Calculated properties

* Si self-diffusion along the Σ5 (210)[001] symmetric tilt grain boundary in diamond-cubic Si, charge state of the defect: 0: PBEsol (remark: not checked against measurements) Si monovacancy formation energy 1.91 eV, self-interstitial formation energy E_f^SIA of Si 2.09 eV